Simulation summary

| Compound | Space group | Theory | Total (electronic + ionic) dielectric constant |
|---|---|---|---|
| B4P3As | R3m, rhombohedral | PBEsol | 9.6 |